Calculated properties

[r2SCAN+rVV10] BaPb5 intermetallic (No. 191): calculated E_g = 0.0 eV
[LAK] silver ruthenium nickel carbide (AgRuNi2C) (No. 123), at the lattice parameters of MgRuNi2C (remark: doubtful): magnetization M = 0.1 μB/atom